r2SCAN run on GdGa2 (space group P6/mmm) finished: net magnetic moment μ = 0.00 μB/atom
r2SCAN run on In2Ba2Si3O10S (space group Pca21) finished: theoretical band gap = 3.65 eV; vs experiment: In2Ba2Si3O10S (orthorhombic): band gap = 4.64 eV